Simulation summary

unsupported 16-cation-layer Hf$_{0.5}$Zr$_{0.5}$O$_{2}$ (011) slab cleaved from the monoclinic P21/c phase, alternately stacked hafnium and zirconium planes, uncoated by one-shot HSE06 on r²SCAN+rVV10 orbitals and geometries (remark: not checked against measurements; the k-mesh can miss a band edge) => ionization energy of the surface with the higher vacuum level 7.04 eV, IP (surface with the lower vacuum level) 7.00 eV, electron affinity χ on the side with the higher vacuum level 1.66 eV, electron affinity of the surface with the lower vacuum level 1.62 eV, calculated VBM–CBM gap (counting any surface states) 5.4 eV
unsupported 4-cation-layer HfO$_{2}$ (001) slab cleaved from the monoclinic P21/c phase, unpassivated by r²SCAN+rVV10 (remark: not checked against measurements; the k-mesh can miss a band edge) => ionisation potential averaged over the two faces 7.41 eV, average electron affinity (EA) of the top and bottom surfaces 3.21 eV, calculated VBM–CBM gap (counting any surface states) 4.2 eV
a free-standing (111) film of 5 cation layers cut from polar orthorhombic (Pca21) ZrO2, polar axis c, with 1 × (F⁻ added on the positive face and O replaced by F on the negative face) per 46 Å² cell by one-shot HSE06 on r²SCAN+rVV10 orbitals and geometries (remark: this method missed its lab check; the k-mesh can miss a band edge) => ionisation potential from the bulk valence band maximum at the positively polarised face 8.28 eV, E$_{vac}$ − E$_{VBM}$(bulk) at the negative polar surface 7.93 eV
unsupported 10-cation-layer slab model of the rutile (P42/mnm) TiO$_{2}$ (001) surface, clean film held at +2% biaxial lattice strain by one-shot HSE06 on r²SCAN+rVV10 orbitals and geometries (remark: this method missed its lab check; the k-mesh can miss a band edge) => ionization energy from the bulk VBM at the surface with the higher vacuum level 6.60 eV, bulk-referenced ionization potential on the side with the lower vacuum level 6.56 eV